Calculated properties

Compound, Symmetry, Functional, Mixing enthalpy with respect to P3m1 GaAlSb2 and P3m1 GaInSb2 [meV/atom]
trigonal In3AlGa4Sb8, #156, GGA-PBE, 0.196
monoclinic InAlGa2Sb4, #6, GGA-PBE, 0.203